Computed values

Measurements on Si (cubic diamond, Fd-3m) find a bulk modulus of 98 GPa (298 K). Within PBEsol, Reuss's bound at 300 K, 9R-Si (R-3m, no. 166) is found to have a PBEsol Reuss bulk modulus KR at 300 K of 92.1 GPa. CoO2 (Pnnm, no. 58) was studied in PBEsol, Reuss's bound at 300 K, where its PBEsol Reuss bulk modulus KR at 300 K equals 212.5 GPa. Within PBEsol, Reuss's bound at 300 K, CoB (Pnma, no. 62) is found to have a PBEsol Reuss bulk modulus KR at 300 K of 313.4 GPa. TiCoB (Cmcm) was studied in PBEsol, Reuss's bound at 300 K, where its PBEsol Reuss bulk modulus KR at 300 K equals 211.8 GPa. Li6BeO4 (P63mc) was studied in PBEsol, Reuss's bound at 300 K, where its PBEsol Reuss bulk modulus KR at 300 K equals 83.8 GPa. Tb4PtGa12 (Im-3m, no. 229) was studied in PBEsol, Reuss's bound at 300 K, where its PBEsol Reuss bulk modulus KR at 300 K equals 85.9 GPa.